Simulation summary

Q: What does ωB97X-D3(BJ) give for the precursor complex in the gas-phase ligand metathesis of ScCl₃ with BBr₃ giving ScBrCl₂ and BBr₂Cl (singlet)?
A: The Sc-Cl internuclear distance for the bond broken in going from reactants to products is 2.30 Å, the Sc-Cl Mayer bond order (bond broken by the reaction) is 1.00, the B-Br internuclear distance for the bond broken in going from reactants to products is 1.96 Å, the B-Br Mayer bond order (bond broken by the reaction) is 1.08, the distance between the Sc and Br atoms that become bonded in the reaction is 2.73 Å and the Mayer bond order for the scandium–bromine bond established in the course of the reaction is 0.42.